Relaxed structures from a DFT study of C substituting for Si at the coincidence interface of Pnma NiSi(010) with Ta-terminated WC-type TaN(0001)

They can include metastable forms and reference structures, such as a clean host or a free molecule. Learned potentials proposed many of the starting structures, and made any amorphous part.

A periodic cell (CN57Ni72Si71Ta76), relaxed in r2SCAN with the first 58 atoms held:
277
Lattice="5.1101 5.5699 0 -15.3303 11.1397 0 -0.7997 1.3897 23.2833" pbc="T T T"
Ni -5.706 10.782 0.133
Si 3.203 4.311 0.188
Ni 1.537 6.147 0.25
Si -11.714 9.911 0.244
Ni -13.407 11.469 0.21
Si -9.02 13.521 0.212
Ni -1.057 0.913 0.331
Si 0.641 2.353 0.281
Si -1.726 4.547 0.31
Si -9.802 7.371 0.289
Si -7.123 8.72 0.261
Ni -8.191 11.133 0.304
Ni -10.764 12.067 0.304
Ni -5.947 6.6 0.428
Ni -0.877 6.773 0.406
Si -4.217 8.342 0.368
Si -1.801 9.191 0.352
Ni -3.2 11.145 0.428
Ni -3.438 6.082 0.469
Si 0.846 8.458 0.471
N -1.903 2.437 19.924
N 2.139 5.364 19.903
N 0.242 7.666 19.917
N -12.416 11.509 19.925
N -9.488 11.824 19.906
N -6.497 12.125 19.926
N -14.309 13.854 19.919
N -11.359 14.149 19.904
N -8.415 14.457 19.9
N -10.294 16.795 19.917
N -3.801 4.75 19.964
N -0.84 5.051 19.951
N -5.695 7.109 19.98
N -2.747 7.384 19.996
N -10.554 9.184 19.959
N -7.588 9.476 19.951
N -4.634 9.766 19.971
N -1.7 10.045 20.001
N -3.565 12.411 19.983
Ta 1.862 7.042 21.324
Ta -7.904 11.197 21.326
Ta -9.766 13.466 21.331
Ta -0.34 1.745 21.382
Ta 0.819 4.392 21.363
Ta -4.139 6.348 21.449
Ta -1.116 6.737 21.421
Ta -5.986 8.781 21.414
Ta -0.087 9.301 21.376
Ta -4.951 11.445 21.409
Ta -12.706 13.131 21.354
Ta -6.839 13.784 21.362
Ta -11.604 15.769 21.408
Ta -8.736 16.132 21.385
Ta -2.147 4.115 21.474
Ta -7.13 6.185 21.466
Ta -8.928 8.512 21.467
Ta -3.072 9.076 21.471
Ta -10.824 10.837 21.452
Si -7.152 12.473 1.823
Si -12.503 12.726 1.818
Ni -10.801 14.23 1.75
Si -9.957 16.38 1.751
Ni 1.778 3.725 1.896
Si 0.141 5.348 1.935
Si -9.844 10.757 1.922
Ni -8.217 14.831 1.859
Ni -0.778 3.154 1.952
Si 2.617 7.221 1.954
Ni -10.765 8.623 1.972
Ni -3.259 3.905 2.144
Si -4.986 5.389 2.106
Si -7.461 6.964 2.127
Ni -5.755 8.614 2.129
Si -2.368 7.164 2.156
Ni -0.663 8.71 2.223
Ni -8.224 9.209 2.199
Si -4.85 10.799 2.19
Ni -3.195 9.31 2.263
Ni -0.754 0.957 3.455
Si 3.484 4.332 3.458
Ni -13.484 11.418 3.489
Ni -10.903 12.109 3.489
Si -9.21 13.607 3.501
Si 0.935 2.461 3.56
Ni 1.79 5.877 3.624
Si -11.782 9.912 3.567
Ni -8.352 11.42 3.64
Si -1.612 4.422 3.7
Ni -0.749 6.581 3.745
Si -9.294 7.996 3.739
Ni -3.33 5.894 3.811
Si 0.935 8.094 3.781
Si -6.697 9.86 3.812
Ni -5.852 12.072 3.77
Ni -5.881 6.547 3.884
Si -4.222 8.067 3.868
Si -1.608 9.94 3.875
Ni -3.318 11.4 3.871
Ni -10.846 14.228 5.14
Si -9.978 16.424 5.135
Ni -0.624 3.094 5.243
Ni 1.937 3.749 5.242
Si 2.812 7.164 5.222
Si -10.025 10.847 5.241
Si -12.517 12.697 5.155
Ni -8.305 14.899 5.205
Si 0.249 5.275 5.326
Ni -10.903 8.654 5.336
Si -7.479 12.715 5.317
Ni -3.195 3.784 5.413
Ni -8.36 9.307 5.384
Si -4.905 5.277 5.516
Si -7.488 7.133 5.525
Si -2.337 7.149 5.462
Ni -0.652 8.658 5.502
Ni -3.235 9.31 5.534
Si -4.946 10.809 5.494
Ni -5.796 8.639 5.574
Ni -0.699 0.996 6.822
Ni -13.492 11.464 6.845
Si -11.713 15.516 6.834
Si 0.954 2.502 6.911
Ni 1.899 5.888 6.875
Ni -10.984 12.128 6.9
Si -9.313 13.678 6.886
Si -1.526 4.362 6.987
Si -11.85 9.919 6.981
Ni -8.493 11.448 6.951
Ni -3.253 5.843 7.113
Ni -0.656 6.524 7.057
Si -9.405 8.04 7.061
Si 1.008 8.06 7.092
Ni -5.963 12.116 7.099
Ni -5.877 6.533 7.204
Si -4.163 8.037 7.246
Si -6.861 9.907 7.175
Si -1.639 9.903 7.213
Ni -3.353 11.396 7.155
Ni 2.054 3.796 8.364
Ni -10.817 14.286 8.54
Si -9.93 16.549 8.517
Ni -0.559 3.143 8.56
Si 2.907 7.073 8.552
Si -10.053 10.955 8.628
Si -12.546 12.753 8.554
Si -7.656 12.763 8.635
Ni -8.36 14.958 8.572
Ni -3.095 3.766 8.689
Si 0.439 5.265 8.692
Ni -8.503 9.225 8.705
Si -4.852 5.249 8.816
Si -2.185 6.987 8.763
Si -7.559 7.128 8.835
Ni -5.859 8.646 8.809
Ni -0.564 8.617 8.785
Ni -11.075 8.719 8.822
Si -4.975 10.896 8.759
Ni -3.23 9.306 8.903
Ni -11.083 12.313 10.34
Si -1.219 4.585 10.421
Ni 2.196 5.624 10.366
Ni -3.236 5.663 10.419
Ni -5.896 6.567 10.432
Ni -13.709 12.071 10.444
Si 4.408 6.052 10.505
Ni -0.006 6.594 10.468
Si -9.801 7.709 10.499
Si -12.237 10.204 10.487
Ni -6.502 11.987 10.519
Si -12.824 14.535 10.525
Si -9.667 14.636 10.507
Ni -1.968 2.427 10.588
Si -4.251 7.971 10.597
Si 0.982 8.724 10.644
Si -7.346 9.718 10.612
Si -1.479 10.024 10.635
Ni -3.238 11.546 10.591
Si -8.811 12.172 10.65
Ni -9.809 9.979 10.694
Ni -2.05 7.884 10.782
Ni -5.073 9.991 10.762
C 1.068 2.609 11.383
Ta 0.768 4.366 12.631
Ta -0.323 1.753 12.707
Ta -2.296 4.064 12.73
Ta 1.787 6.992 12.673
Ta -13.77 10.481 12.714
Ta -6.712 13.79 12.658
Ta -11.609 15.785 12.655
Ta -7.03 6.12 12.794
Ta -4.094 6.428 12.771
Ta -1.172 6.632 12.752
Ta -8.831 8.505 12.771
Ta -5.966 8.749 12.77
Ta -3.069 9.159 12.761
Ta -0.129 9.349 12.797
Ta -10.8 10.883 12.774
Ta -7.827 11.147 12.787
Ta -4.9 11.478 12.776
Ta -12.682 13.151 12.75
Ta -9.71 13.438 12.77
N 2.105 5.335 14.131
N -1.949 2.402 14.167
N 1.042 2.719 14.174
N -3.851 4.762 14.233
N -0.873 5.022 14.182
N -8.634 6.828 14.24
N -5.685 7.107 14.246
N -2.761 7.412 14.21
N 0.192 7.663 14.185
N -10.506 9.174 14.185
N -7.536 9.469 14.238
N -4.642 9.772 14.223
N -12.413 11.489 14.2
N -9.432 11.799 14.231
N -6.476 12.129 14.202
N -11.329 14.143 14.184
N -8.346 14.436 14.189
N -10.258 16.781 14.163
N -1.698 10.052 14.253
Ta -0.328 1.734 15.594
Ta -2.217 4.068 15.617
Ta 0.749 4.369 15.583
Ta -1.142 6.706 15.627
Ta 1.822 7.002 15.589
Ta -8.918 8.49 15.647
Ta -10.806 10.827 15.632
Ta -7.839 11.131 15.642
Ta -12.691 13.169 15.611
Ta -9.728 13.469 15.622
Ta -6.763 13.77 15.61
Ta -11.618 15.809 15.58
Ta -8.659 16.106 15.603
Ta -7.049 6.139 15.674
Ta -4.095 6.422 15.657
Ta -5.967 8.779 15.66
Ta -3.022 9.064 15.659
Ta -0.066 9.347 15.65
Ta -4.887 11.423 15.653
N -1.934 2.42 17.048
N 2.1 5.348 17.032
N -14.308 13.859 17.039
N -11.347 14.156 17.043
N -10.273 16.787 17.04
N -3.821 4.758 17.091
N -0.863 5.051 17.064
N -5.698 7.111 17.111
N -2.748 7.4 17.1
N 0.211 7.689 17.069
N -10.537 9.173 17.073
N -7.577 9.464 17.09
N -4.62 9.755 17.102
N -1.671 10.04 17.111
N -12.421 11.509 17.057
N -9.462 11.807 17.066
N -6.497 12.112 17.074
N -3.543 12.4 17.104
N -8.383 14.452 17.051
Ta -0.325 1.744 18.488
Ta -2.204 4.08 18.525
Ta 0.755 4.377 18.489
Ta -1.133 6.712 18.525
Ta 1.833 7.013 18.481
Ta -8.932 8.494 18.542
Ta -5.974 8.777 18.544
Ta -0.057 9.35 18.529
Ta -10.82 10.832 18.52
Ta -7.857 11.13 18.505
Ta -4.897 11.423 18.536
Ta -12.702 13.176 18.487
Ta -9.746 13.475 18.483
Ta -6.781 13.774 18.506
Ta -11.624 15.815 18.485
Ta -8.667 16.11 18.496
Ta -7.052 6.136 18.562
Ta -4.091 6.42 18.553
Ta -3.016 9.062 18.561

A slab (CN57Ni72Si71Ta76), relaxed in r2SCAN with the first 58 atoms held:
277
Lattice="5.1101 5.5699 0 -15.3303 11.1397 0 0 0 34.4" pbc="T T F"
N -0.074 0.085 13.691
N -1.903 2.437 13.698
N 1.021 2.714 13.693
N -3.801 4.75 13.738
N -0.84 5.051 13.725
N 2.139 5.364 13.677
N 0.242 7.666 13.691
N -10.554 9.184 13.733
N -7.588 9.476 13.725
N -4.634 9.766 13.745
N -12.416 11.509 13.699
N -9.488 11.824 13.68
N -6.497 12.125 13.7
N -11.359 14.149 13.678
N -8.415 14.457 13.674
N -8.675 6.841 13.757
N -5.695 7.109 13.754
N -2.747 7.384 13.77
N -1.7 10.045 13.775
Ta 0.819 4.392 15.137
Ta 1.862 7.042 15.098
Ta -7.904 11.197 15.1
Ta -12.706 13.131 15.128
Ta -9.766 13.466 15.105
Ta -6.839 13.784 15.136
Ta -0.34 1.745 15.156
Ta -2.147 4.115 15.248
Ta 3.726 4.629 15.182
Ta -7.13 6.185 15.24
Ta -4.139 6.348 15.224
Ta -1.116 6.737 15.195
Ta -8.928 8.512 15.241
Ta -5.986 8.781 15.188
Ta -3.072 9.076 15.245
Ta -0.087 9.301 15.15
Ta -13.846 10.562 15.159
Ta -10.824 10.837 15.226
Ta -4.951 11.445 15.183
Si 2.403 5.701 17.246
Ni -6.505 12.171 17.19
Ni 1.123 1.718 17.268
Si -0.159 3.743 17.339
Ni 0.737 7.537 17.307
Si -10.601 8.76 17.346
Si -7.922 10.109 17.319
Si -12.514 11.301 17.301
Si -9.82 14.911 17.269
Ni -1.857 2.303 17.388
Si -2.525 5.937 17.367
Si -5.017 9.732 17.426
Si -2.6 10.581 17.409
Ni -8.991 12.522 17.361
Ni -11.563 13.456 17.361
Si -5.064 4.278 17.529
Ni -9.11 6.964 17.486
Ni -4.237 7.472 17.526
Ni -6.747 7.99 17.485
Ni -1.676 8.162 17.463
C -8.342 14.431 5.275
Ta -13.758 10.531 6.437
Ta -9.728 13.449 6.441
Ta -6.786 13.753 6.447
Ta -0.334 1.766 6.508
Ta -5.155 3.8 6.537
Ta -2.202 4.102 6.522
Ta 0.766 4.391 6.511
Ta 3.721 4.681 6.513
Ta -7.027 6.133 6.545
Ta -4.078 6.434 6.542
Ta -1.117 6.733 6.529
Ta 1.836 7.03 6.515
Ta -8.896 8.479 6.533
Ta -5.955 8.775 6.541
Ta -2.997 9.063 6.544
Ta -10.81 10.787 6.529
Ta -7.845 11.108 6.535
Ta -4.864 11.389 6.535
Ta -12.694 13.199 6.51
N -0.068 0.095 7.974
N -1.932 2.439 7.983
N 1.024 2.731 7.973
N -3.816 4.777 8.007
N -0.859 5.074 7.991
N 2.105 5.366 7.973
N -8.642 6.815 8.006
N -5.694 7.114 8.015
N -2.74 7.412 8.013
N 0.219 7.71 7.998
N -10.521 9.161 7.992
N -7.572 9.457 7.996
N -4.614 9.751 8.012
N -1.661 10.048 8.015
N -12.415 11.518 7.973
N -9.463 11.78 7.974
N -6.492 12.079 7.992
N -11.362 14.16 7.976
N -8.392 14.439 7.981
Ta -0.329 1.75 9.383
Ta -5.171 3.798 9.416
Ta -2.213 4.095 9.404
Ta 0.747 4.388 9.387
Ta 3.706 4.678 9.38
Ta -7.051 6.138 9.429
Ta -4.095 6.434 9.426
Ta -1.137 6.731 9.41
Ta 1.824 7.027 9.39
Ta -8.933 8.481 9.411
Ta -5.974 8.776 9.422
Ta -3.018 9.071 9.429
Ta -13.778 10.538 9.369
Ta -10.82 10.825 9.389
Ta -7.857 11.12 9.396
Ta -4.898 11.415 9.413
Ta -12.702 13.176 9.379
Ta -9.744 13.465 9.368
Ta -6.78 13.757 9.381
N -0.053 0.084 10.826
N -1.933 2.435 10.837
N 1.021 2.726 10.828
N 2.101 5.361 10.827
N -10.545 9.168 10.844
N -12.43 11.511 10.828
N -9.474 11.806 10.83
N -6.506 12.104 10.842
N -11.35 14.154 10.821
N -8.395 14.449 10.817
N -3.82 4.772 10.868
N -0.863 5.068 10.852
N -8.658 6.825 10.873
N -5.704 7.114 10.879
N -2.747 7.409 10.878
N 0.212 7.705 10.852
N -7.585 9.46 10.857
N -4.625 9.753 10.873
N -1.672 10.047 10.882
Ta -9.748 13.473 12.25
Ta -0.325 1.747 12.269
Ta -5.168 3.788 12.304
Ta -2.205 4.088 12.305
Ta 0.755 4.382 12.274
Ta 3.707 4.676 12.267
Ta -7.055 6.138 12.331
Ta -4.093 6.426 12.327
Ta -1.135 6.72 12.304
Ta 1.833 7.021 12.265
Ta -8.936 8.492 12.311
Ta -5.978 8.777 12.313
Ta -3.019 9.066 12.333
Ta -13.778 10.539 12.266
Ta -10.823 10.83 12.287
Ta -7.862 11.127 12.271
Ta -4.901 11.421 12.305
Ta -12.702 13.176 12.261
Ta -6.785 13.771 12.275
Si -0.544 1.055 18.805
Ni 3.729 4.475 18.803
Si 2.022 2.975 18.876
Ni -14.127 10.654 18.909
Si -7.94 13.862 18.869
Si -3.298 3.03 19.012
Ni -1.585 4.534 19.005
Ni 0.97 5.112 18.956
Si -0.665 6.733 18.993
Ni -11.557 10.011 19.028
Si -10.636 12.145 18.976
Ni -4.056 5.281 19.212
Si -5.772 6.773 19.163
Si -8.236 8.348 19.19
Si -3.159 8.532 19.222
Ni -6.537 10.001 19.184
Si -5.62 12.189 19.241
Ni -1.455 10.083 19.287
Ni -9.004 10.608 19.263
Ni -3.976 10.688 19.326
Ni 1.034 1.658 20.545
Ni -1.572 2.329 20.519
Si 2.686 5.703 20.512
Ni -11.701 13.505 20.531
Si -10.007 15.002 20.548
Si 0.109 3.832 20.6
Si -12.58 11.31 20.611
Ni 0.988 7.249 20.679
Ni -9.133 12.817 20.686
Si -4.962 3.886 20.847
Si -2.408 5.779 20.776
Ni -1.543 7.944 20.823
Si -10.071 9.374 20.775
Si -7.458 11.269 20.847
Ni -6.632 13.469 20.818
Si -7.49 5.745 20.94
Ni -9.195 7.213 20.935
Ni -4.112 7.263 20.895
Ni -6.652 7.918 20.948
Si -4.992 9.439 20.921
Si -0.582 1.073 22.193
Si 2.002 2.935 22.196
Ni 3.679 4.459 22.193
Si -3.103 2.927 22.323
Ni -1.43 4.444 22.328
Ni 1.118 5.119 22.256
Ni -14.216 10.728 22.255
Si -10.809 12.246 22.269
Si -8.267 14.133 22.343
Si -0.555 6.639 22.406
Ni -11.681 10.053 22.368
Ni -9.13 10.708 22.384
Ni -3.986 5.13 22.495
Si -3.119 8.519 22.539
Si -5.709 12.2 22.532
Si -5.68 6.639 22.593
Si -8.24 8.524 22.566
Ni -6.556 10.023 22.596
Ni -1.43 10.025 22.574
Ni -4.004 10.689 22.595
Ni 1.02 1.694 23.88
Ni -1.478 2.309 23.905
Si 0.186 3.851 23.946
Si 2.732 5.658 23.92
Ni -11.779 13.527 23.895
Ni 1.086 7.205 23.991
Si -12.636 11.341 23.999
Ni -9.249 12.867 23.954
Si -10.095 15.085 23.97
Si -2.347 5.724 24.074
Ni -1.464 7.91 24.137
Si -10.145 9.463 24.059
Si -7.605 11.343 24.145
Ni -6.707 13.533 24.103
Si -4.877 3.841 24.189
Ni -9.227 7.236 24.181
Ni -4.039 7.219 24.202
Si -7.513 5.693 24.3
Ni -6.641 7.885 24.278
Si -4.97 9.415 24.278
Si -0.602 0.985 25.554
Si -2.898 2.824 25.619
Ni 3.636 4.418 25.563
Ni -1.326 4.471 25.609
Ni 1.167 5.065 25.596
Ni -14.175 10.76 25.618
Si -10.8 12.435 25.628
Si -8.353 14.197 25.643
Si 1.956 2.85 25.667
Ni -11.725 10.145 25.735
Ni -9.229 10.757 25.672
Si -0.406 6.623 25.766
Si -8.383 8.643 25.774
Si -3.036 8.558 25.792
Ni -6.661 10.073 25.796
Si -5.803 12.23 25.772
Ni -3.873 5.037 25.887
Si -5.596 6.545 25.9
Ni -1.297 9.982 25.935
Ni -4.072 10.732 25.91
Ni 0.799 1.608 27.213
Ni 1.453 7.035 27.231
Ni -6.76 7.949 27.158
Ni -3.975 7.246 27.3
Ni -9.346 7.354 27.294
Ni -1.382 7.818 27.345
Ni -6.908 13.514 27.274
Ni -11.751 13.698 27.317
Si 0.086 3.758 27.382
Si -2.222 5.79 27.429
Si -12.674 11.537 27.352
Si -4.693 3.52 27.471
Si -7.562 5.959 27.496
Si -10.233 9.387 27.457
Si 2.428 4.766 27.574
Si -5.091 9.261 27.583
Si -8.08 11.484 27.604
Ni -2.391 3.606 27.708
Ni -10.406 11.567 27.707
Si -9.416 13.624 27.71
Si -1.434 1.511 27.833
Ni -2.958 9.491 27.892
Ni -5.925 11.26 27.853

A slab (CN57Ni72Si71Ta76), relaxed in r2SCAN with the first 58 atoms held:
277
Lattice="5.1101 5.5699 0 -15.3303 11.1397 0 0 0 34.4" pbc="T T F"
N -0.074 0.085 13.691
N -1.903 2.437 13.698
N 1.021 2.714 13.693
N -3.801 4.75 13.738
N -0.84 5.051 13.725
N 2.139 5.364 13.677
N 0.242 7.666 13.691
N -10.554 9.184 13.733
N -7.588 9.476 13.725
N -4.634 9.766 13.745
N -12.416 11.509 13.699
N -9.488 11.824 13.68
N -6.497 12.125 13.7
N -11.359 14.149 13.678
N -8.415 14.457 13.674
N -8.675 6.841 13.757
N -5.695 7.109 13.754
N -2.747 7.384 13.77
N -1.7 10.045 13.775
Ta 0.819 4.392 15.137
Ta 1.862 7.042 15.098
Ta -7.904 11.197 15.1
Ta -12.706 13.131 15.128
Ta -9.766 13.466 15.105
Ta -6.839 13.784 15.136
Ta -0.34 1.745 15.156
Ta -2.147 4.115 15.248
Ta 3.726 4.629 15.182
Ta -7.13 6.185 15.24
Ta -4.139 6.348 15.224
Ta -1.116 6.737 15.195
Ta -8.928 8.512 15.241
Ta -5.986 8.781 15.188
Ta -3.072 9.076 15.245
Ta -0.087 9.301 15.15
Ta -13.846 10.562 15.159
Ta -10.824 10.837 15.226
Ta -4.951 11.445 15.183
Si 2.403 5.701 17.246
Ni -6.505 12.171 17.19
Ni 1.123 1.718 17.268
Si -0.159 3.743 17.339
Ni 0.737 7.537 17.307
Si -10.601 8.76 17.346
Si -7.922 10.109 17.319
Si -12.514 11.301 17.301
Si -9.82 14.911 17.269
Ni -1.857 2.303 17.388
Si -2.525 5.937 17.367
Si -5.017 9.732 17.426
Si -2.6 10.581 17.409
Ni -8.991 12.522 17.361
Ni -11.563 13.456 17.361
Si -5.064 4.278 17.529
Ni -9.11 6.964 17.486
Ni -4.237 7.472 17.526
Ni -6.747 7.99 17.485
Ni -1.676 8.162 17.463
C -11.172 12.463 5.389
Ta -0.329 1.764 6.516
Ta -5.155 3.804 6.538
Ta -2.2 4.107 6.525
Ta 0.756 4.403 6.512
Ta 3.708 4.74 6.51
Ta -7.032 6.128 6.544
Ta -4.075 6.434 6.545
Ta -1.126 6.742 6.532
Ta 1.83 7.047 6.52
Ta -8.907 8.463 6.529
Ta -5.939 8.755 6.547
Ta -2.994 9.065 6.549
Ta -13.812 10.512 6.506
Ta -10.761 10.761 6.456
Ta -7.774 11.07 6.519
Ta -4.867 11.394 6.542
Ta -12.725 13.211 6.46
Ta -9.692 13.471 6.454
Ta -6.775 13.735 6.519
N -12.435 11.513 7.949
N -9.449 11.788 7.946
N -11.361 14.162 7.946
N -0.056 0.09 7.971
N -1.937 2.445 7.987
N 0.984 2.748 7.981
N -3.817 4.78 8.01
N -0.861 5.08 7.993
N 2.098 5.379 7.975
N -8.647 6.813 8.008
N -5.693 7.11 8.018
N -2.739 7.412 8.017
N 0.216 7.715 8
N -10.526 9.129 7.983
N -7.561 9.442 8.002
N -4.609 9.744 8.018
N -1.662 10.047 8.019
N -6.487 12.084 7.992
N -8.374 14.449 7.958
Ta -0.334 1.752 9.39
Ta -5.172 3.8 9.419
Ta -2.215 4.098 9.406
Ta 0.742 4.393 9.39
Ta 3.702 4.677 9.379
Ta -7.052 6.137 9.43
Ta -4.095 6.434 9.429
Ta -1.138 6.733 9.413
Ta 1.82 7.032 9.395
Ta -8.932 8.478 9.412
Ta -5.973 8.772 9.426
Ta -3.018 9.07 9.433
Ta -13.776 10.541 9.376
Ta -10.818 10.826 9.37
Ta -7.858 11.117 9.393
Ta -4.896 11.409 9.419
Ta -12.705 13.178 9.364
Ta -9.745 13.464 9.363
Ta -6.782 13.755 9.392
N -0.054 0.083 10.825
N -1.932 2.436 10.838
N 1.022 2.725 10.823
N 2.101 5.361 10.828
N -10.545 9.172 10.838
N -12.426 11.515 10.814
N -9.476 11.805 10.817
N -6.508 12.102 10.841
N -11.353 14.152 10.809
N -8.396 14.448 10.816
N -3.82 4.773 10.87
N -0.862 5.07 10.853
N -8.659 6.825 10.872
N -5.704 7.113 10.882
N -2.747 7.41 10.881
N 0.212 7.706 10.854
N -7.587 9.459 10.856
N -4.625 9.753 10.877
N -1.672 10.048 10.885
Ta -9.748 13.472 12.248
Ta -0.325 1.747 12.271
Ta -5.168 3.788 12.305
Ta -2.204 4.088 12.307
Ta 0.756 4.382 12.275
Ta 3.707 4.676 12.266
Ta -7.055 6.138 12.333
Ta -4.093 6.426 12.328
Ta -1.135 6.721 12.306
Ta 1.833 7.021 12.267
Ta -8.936 8.492 12.311
Ta -5.978 8.777 12.316
Ta -3.019 9.066 12.335
Ta -13.778 10.539 12.267
Ta -10.823 10.83 12.282
Ta -7.862 11.127 12.271
Ta -4.901 11.421 12.307
Ta -12.702 13.176 12.257
Ta -6.786 13.772 12.278
Si -0.544 1.055 18.805
Ni 3.729 4.475 18.803
Si 2.022 2.975 18.876
Ni -14.127 10.654 18.909
Si -7.941 13.863 18.869
Si -3.298 3.03 19.012
Ni -1.585 4.534 19.005
Ni 0.97 5.112 18.956
Si -0.665 6.733 18.993
Ni -11.557 10.011 19.028
Si -10.637 12.145 18.976
Ni -4.056 5.281 19.212
Si -5.772 6.773 19.163
Si -8.236 8.348 19.19
Si -3.16 8.531 19.222
Ni -6.537 10.001 19.184
Si -5.621 12.188 19.241
Ni -1.455 10.082 19.287
Ni -9.004 10.607 19.263
Ni -3.976 10.688 19.325
Ni 1.034 1.658 20.545
Ni -1.572 2.329 20.519
Si 2.686 5.703 20.512
Ni -11.701 13.505 20.531
Si -10.008 15.002 20.548
Si 0.109 3.832 20.6
Si -12.58 11.31 20.611
Ni 0.988 7.249 20.679
Ni -9.133 12.816 20.686
Si -4.962 3.886 20.847
Si -2.408 5.779 20.776
Ni -1.544 7.944 20.823
Si -10.071 9.374 20.775
Si -7.458 11.269 20.847
Ni -6.633 13.469 20.818
Si -7.49 5.745 20.94
Ni -9.195 7.213 20.934
Ni -4.112 7.263 20.895
Ni -6.652 7.918 20.948
Si -4.992 9.439 20.921
Si -0.582 1.073 22.193
Si 2.001 2.934 22.196
Ni 3.678 4.459 22.194
Si -3.103 2.927 22.323
Ni -1.43 4.444 22.328
Ni 1.118 5.119 22.256
Ni -14.216 10.728 22.255
Si -10.809 12.246 22.269
Si -8.267 14.133 22.343
Si -0.555 6.638 22.406
Ni -11.682 10.053 22.368
Ni -9.131 10.708 22.384
Ni -3.986 5.13 22.495
Si -3.119 8.518 22.539
Si -5.709 12.199 22.532
Si -5.681 6.639 22.593
Si -8.24 8.524 22.566
Ni -6.557 10.023 22.596
Ni -1.43 10.025 22.574
Ni -4.004 10.689 22.595
Ni 1.019 1.693 23.88
Ni -1.478 2.309 23.905
Si 0.186 3.851 23.946
Si 2.731 5.658 23.92
Ni -11.779 13.527 23.895
Ni 1.086 7.204 23.991
Si -12.637 11.341 23.999
Ni -9.249 12.867 23.954
Si -10.095 15.085 23.97
Si -2.347 5.724 24.074
Ni -1.464 7.909 24.136
Si -10.145 9.464 24.059
Si -7.605 11.343 24.145
Ni -6.708 13.533 24.103
Si -4.877 3.84 24.189
Ni -9.227 7.236 24.181
Ni -4.04 7.219 24.202
Si -7.513 5.693 24.3
Ni -6.642 7.885 24.278
Si -4.97 9.415 24.278
Si -0.603 0.985 25.554
Si -2.898 2.823 25.618
Ni 3.635 4.418 25.562
Ni -1.326 4.471 25.61
Ni 1.167 5.064 25.597
Ni -14.175 10.76 25.619
Si -10.801 12.435 25.629
Si -8.353 14.197 25.643
Si 1.956 2.849 25.667
Ni -11.725 10.145 25.735
Ni -9.229 10.758 25.673
Si -0.406 6.622 25.766
Si -8.383 8.643 25.774
Si -3.037 8.559 25.791
Ni -6.661 10.073 25.796
Si -5.803 12.23 25.771
Ni -3.873 5.037 25.886
Si -5.596 6.545 25.899
Ni -1.298 9.982 25.934
Ni -4.073 10.732 25.91
Ni 0.799 1.608 27.213
Ni 1.453 7.034 27.231
Ni -6.761 7.949 27.157
Ni -3.976 7.247 27.299
Ni -9.347 7.354 27.294
Ni -1.383 7.818 27.343
Ni -6.908 13.514 27.273
Ni -11.752 13.697 27.318
Si 0.085 3.757 27.382
Si -2.222 5.791 27.429
Si -12.674 11.537 27.352
Si -4.694 3.52 27.47
Si -7.563 5.959 27.495
Si -10.233 9.387 27.458
Si 2.428 4.766 27.574
Si -5.092 9.261 27.583
Si -8.08 11.484 27.605
Ni -2.393 3.606 27.708
Ni -10.407 11.568 27.708
Si -9.416 13.624 27.709
Si -1.434 1.512 27.833
Ni -2.96 9.491 27.891
Ni -5.925 11.259 27.852
